First-principles data

HSE06 hybrid DFT predicts that a Mn substitutional on Si in 4H-SiC (4H polytype, charge 0, spin 3/2, on the hexagonal site of Si, about C3v symmetry, nucleus: C with 3 Si at 1.87 to 1.89 Å and 1 Mn at 1.97 Å, 1.97 Å from the atom with the most spin, mean of 3 alike) (remark: may be spin-contaminated) has a ¹³C hyperfine tensor eigenvalue with the smallest absolute value of -15.6 MHz, a principal ¹³C hyperfine coupling constant of intermediate magnitude of -18.2 MHz, a largest-magnitude principal component of the carbon-13 HFC tensor of -30.5 MHz and a core-polarization correction to the ¹³C Fermi-contact hyperfine coupling of 7.35 MHz.
HSE06 hybrid DFT predicts that a C substitutional on Si in alpha-quartz SiO<sub>2</sub> (charge +1, spin 1/2, about C1 symmetry, nucleus: C with 3 O at 1.27 to 1.28 Å, part of the defect, 2.48 Å from the atom with the most spin) has a ¹³C hyperfine tensor eigenvalue with the smallest absolute value of -0.85 MHz, a principal ¹³C hyperfine coupling constant of intermediate magnitude of -1.06 MHz, a largest-magnitude principal component of the carbon-13 HFC tensor of 2.19 MHz and a core-polarization correction to the ¹³C Fermi-contact hyperfine coupling of -0.01 MHz.
HSE06 hybrid DFT gives substitutional Mg in diamond (C) (charge -1, spin 1/2, about C3v symmetry, nucleus: C with 3 C at 1.48 to 1.49 Å and 1 Mg at 1.83 Å, 3.03 Å from the atom with the most spin, mean of 3 alike) a ¹³C hyperfine tensor eigenvalue with the smallest absolute value of 1.32 MHz, a principal ¹³C hyperfine coupling constant of intermediate magnitude of 1.36 MHz, a largest-magnitude principal component of the carbon-13 HFC tensor of 18.0 MHz and a core-polarization correction to the ¹³C Fermi-contact hyperfine coupling of -5.94 MHz.
HSE06 hybrid DFT predicts that the C-Co pair (C<sub>Si</sub>–Co<sub>i</sub>) in Si (charge 0, spin 1/2, about C2v symmetry, nucleus: C with 4 Si at 1.97 to 1.99 Å, part of the defect, 3.12 Å from the atom with the most spin) has a ¹³C hyperfine tensor eigenvalue with the smallest absolute value of -47.9 MHz, a principal ¹³C hyperfine coupling constant of intermediate magnitude of -49.6 MHz, a largest-magnitude principal component of the carbon-13 HFC tensor of -49.8 MHz and a core-polarization correction to the ¹³C Fermi-contact hyperfine coupling of 1.11 MHz.
HSE06 hybrid DFT gives the C-C pair (C<sub>N</sub>–C<sub>N</sub>) in sinoite (Si<sub>2</sub>N<sub>2</sub>O) (charge +1, spin 1/2, about C1 symmetry, nucleus: C with 3 Si at 1.82 to 1.87 Å, part of the defect and with the most spin) (remark: this charge is never the stable one) a ¹³C hyperfine tensor eigenvalue with the smallest absolute value of -5.83 MHz, a principal ¹³C hyperfine coupling constant of intermediate magnitude of -17.8 MHz, a largest-magnitude principal component of the carbon-13 HFC tensor of 168 MHz and a core-polarization correction to the ¹³C Fermi-contact hyperfine coupling of -60.6 MHz.
HSE06 hybrid DFT predicts that a C substitutional on Al in AlN (charge 0, spin 1/2, about Cs symmetry, nucleus: C with 3 N at 1.48 to 1.49 Å, part of the defect and with the most spin) has a ¹³C hyperfine tensor eigenvalue with the smallest absolute value of 46.9 MHz, a principal ¹³C hyperfine coupling constant of intermediate magnitude of 47.0 MHz, a largest-magnitude principal component of the carbon-13 HFC tensor of 273 MHz and a core-polarization correction to the ¹³C Fermi-contact hyperfine coupling of -92.1 MHz.
HSE06 hybrid DFT predicts that the C-F pair (C<sub>O</sub>–F<sub>O</sub>) in monoclinic HfO<sub>2</sub> (charge 0, spin 1/2, on the O site with 4 Hf at a mean 2.20 Å and the O site with 3 Hf at a mean 2.08 Å, about C1 symmetry, nucleus: C with 4 Hf at 2.18 to 2.24 Å, part of the defect and with the most spin) (remark: this charge is never the stable one) has a ¹³C hyperfine tensor eigenvalue with the smallest absolute value of -37.1 MHz, a principal ¹³C hyperfine coupling constant of intermediate magnitude of -37.4 MHz, a largest-magnitude principal component of the carbon-13 HFC tensor of 137 MHz and a core-polarization correction to the ¹³C Fermi-contact hyperfine coupling of -66.9 MHz.
HSE06 hybrid DFT predicts that a C substitutional on O in MgO (charge +3, spin 1/2, about Cs symmetry, nucleus: C with 2 O at 1.43 Å and 4 Mg at 1.97 to 2.40 Å, part of the defect and with the most spin) (remark: this charge is never the stable one) has a ¹³C hyperfine tensor eigenvalue with the smallest absolute value of 37.7 MHz, a principal ¹³C hyperfine coupling constant of intermediate magnitude of 39.7 MHz, a largest-magnitude principal component of the carbon-13 HFC tensor of 266 MHz and a core-polarization correction to the ¹³C Fermi-contact hyperfine coupling of -86.5 MHz.
HSE06 hybrid DFT predicts that the C-C pair (C<sub>Si</sub>–C<sub>Si</sub>) in beta-Si<sub>3</sub>N<sub>4</sub> (space group P6<sub>3</sub>/m) (charge +1, spin 1/2, about Cs symmetry, nucleus: C with 4 N at 1.46 to 1.53 Å, part of the defect, 1.46 Å from the atom with the most spin) has a ¹³C hyperfine tensor eigenvalue with the smallest absolute value of -26.8 MHz, a principal ¹³C hyperfine coupling constant of intermediate magnitude of -32.8 MHz, a largest-magnitude principal component of the carbon-13 HFC tensor of -33.1 MHz and a core-polarization correction to the ¹³C Fermi-contact hyperfine coupling of 4.03 MHz.